Calculated properties

r2SCAN+U gives tetragonal NiSbO₄ (I4₁md, No. 109) a negative of the ratio of the real to the imaginary part of the permittivity at 633 nm of 0.17, a percentage of solar radiation absorbed by an opaque slab of 69 %, a VLT (10 nm film) of 79 %, a spectral width of the indefinite-permittivity range of 0.00 eV and an avg. Im ε_inter for λ from 800 to 2500 nm of 11.

r2SCAN gives trigonal copper(I) hexafluoroantimonate (CuSbF₆) (P3̄1c, No. 163) a negative of the ratio of the real to the imaginary part of the permittivity at 633 nm of 0.87, a percentage of solar radiation absorbed by an opaque slab of 73 %, a VLT (10 nm film) of 95 %, a spectral width of the indefinite-permittivity range of 0.00 eV and an avg. Im ε_inter for λ from 800 to 2500 nm of 5.6.

r2SCAN gives hexagonal La₃Mg₃TlIn₂ (P6̄2m, No. 189) a negative of the ratio of the real to the imaginary part of the permittivity at 633 nm of 0.20, a percentage of solar radiation absorbed by an opaque slab of 40 %, a VLT (10 nm film) of 20 %, a spectral width of the indefinite-permittivity range of 0.00 eV and an avg. Im ε_inter for λ from 800 to 2500 nm of 36.

r2SCAN gives cubic Ba₃Rh₄Zn₄ (I4̄3m, No. 217) a negative of the ratio of the real to the imaginary part of the permittivity at 633 nm of 0.20, a percentage of solar radiation absorbed by an opaque slab of 41 %, a VLT (10 nm film) of 25 % and an avg. Im ε_inter for λ from 800 to 2500 nm of 37.

r2SCAN gives trigonal ordered LaAgGe₀.₅Si₀.₅ (P3m1, No. 156) a negative of the ratio of the real to the imaginary part of the permittivity at 633 nm of 0.05, a percentage of solar radiation absorbed by an opaque slab of 48 %, a VLT (10 nm film) of 30 %, a spectral width of the indefinite-permittivity range of 0.00 eV and an avg. Im ε_inter for λ from 800 to 2500 nm of 20.

r2SCAN+rVV10 predicts that cubic Cs₂HgTeBr₆ (Fm3̄m, No. 225) has a negative of the ratio of the real to the imaginary part of the permittivity at 633 nm of 1.3, a percentage of solar radiation absorbed by an opaque slab of 55 %, a VLT (10 nm film) of 82 % and an avg. Im ε_inter for λ from 800 to 2500 nm of 21.

r2SCAN+rVV10 gives rhombohedral Ge₃As₂Te₆ (R3m, No. 160) a negative of the ratio of the real to the imaginary part of the permittivity at 633 nm of 0.33, a percentage of solar radiation absorbed by an opaque slab of 30 %, a VLT (10 nm film) of 9 %, a spectral width of the indefinite-permittivity range of 0.00 eV and an avg. Im ε_inter for λ from 800 to 2500 nm of 53.

r2SCAN+rVV10 predicts that rhombohedral bismuth antimonide (BiSb) (R3m, No. 160) has a negative of the ratio of the real to the imaginary part of the permittivity at 633 nm of 0.28, a percentage of solar radiation absorbed by an opaque slab of 27 %, a VLT (10 nm film) of 8 %, a spectral width of the indefinite-permittivity range of 0.00 eV and an avg. Im ε_inter for λ from 800 to 2500 nm of 76.